Calculated properties

ωB97X-D3(BJ) run on the gas-phase abstraction MoCp2Cl2 + H → MoCp2Cl + HCl finished: charge on Mo in the first product from Hirshfeld population analysis = 0.41 e, newly formed H–Cl bond distance in product 2 = 1.28 Å, Mayer bond order of the new H-Cl bond in the second product = 0.99